First-principles data

r2SCAN predicts that the hexagonal NbMoRuC (11-20) surface (P-6m2) (7.5 Å thick) has a mean NN distance of 2.203 Å, a film thickness (nucleus to nucleus) of 6.280 Å and a shortest interatomic distance of 2.049 Å. r2SCAN gives the orthorhombic Mg3LaY2Ir3 (010) surface (Amm2) (12.5 Å thick) a mean NN distance of 2.757 Å, a film thickness (nucleus to nucleus) of 11.20 Å and a shortest interatomic distance of 2.659 Å. PBEsol gives the tetragonal Fe2Co3Pt5 (110) surface (P4/mmm) (7.6 Å thick) a mean NN distance of 2.550 Å, a film thickness (nucleus to nucleus) of 5.615 Å and a shortest interatomic distance of 2.513 Å. r2SCAN gives the B2 ScIr (110) surface (11.3 Å thick) a mean NN distance of 2.734 Å, a film thickness (nucleus to nucleus) of 9.219 Å and a shortest interatomic distance of 2.661 Å. r²SCAN+D3(BJ) gives an ultrathin sheet of monoclinic PtNb2S4Se2 (C2/m) (1L) a mean NN distance of 2.425 Å, a distance between the outermost atomic planes of 3.534 Å, a lattice parameter a of 3.318 Å and a b-axis lattice constant of 18.36 Å. r2SCAN predicts that the tetragonal Sc3CoIn2 (110) surface (P4/mmm) (6.7 Å thick) has a mean NN distance of 2.891 Å, a film thickness (nucleus to nucleus) of 4.780 Å and a shortest interatomic distance of 2.563 Å. r²SCAN+rVV10 predicts that an ultrathin sheet of monoclinic PbCdSn2S4 (Pm) (1L) has a mean NN distance of 2.671 Å and a distance between the outermost atomic planes of 8.257 Å. r2SCAN gives the (0001) surface of Cu2Sn3 (R-3c) (7.9 Å film) a mean NN distance of 2.559 Å, a film thickness (nucleus to nucleus) of 7.090 Å and a shortest interatomic distance of 2.344 Å. r2SCAN predicts that the (110) surface of NbMo2Pt (Ama2) (6.1 Å film) has a mean NN distance of 2.542 Å, a film thickness (nucleus to nucleus) of 4.654 Å and a shortest interatomic distance of 2.446 Å. r2SCAN gives the (101) surface of V5RhPt4 (P4/mmm) (10.6 Å film) a mean NN distance of 2.526 Å, a film thickness (nucleus to nucleus) of 10.06 Å and a shortest interatomic distance of 2.328 Å. r2SCAN predicts that the orthorhombic W2Mo (001) surface (Cmcm) (8.9 Å thick) has a mean NN distance of 2.675 Å, a film thickness (nucleus to nucleus) of 6.588 Å and a shortest interatomic distance of 2.672 Å. r2SCAN predicts that the tetragonal Nb2Pt (101) surface (I4/mcm) (12.0 Å thick) has a mean NN distance of 2.652 Å, a film thickness (nucleus to nucleus) of 10.44 Å and a shortest interatomic distance of 2.584 Å.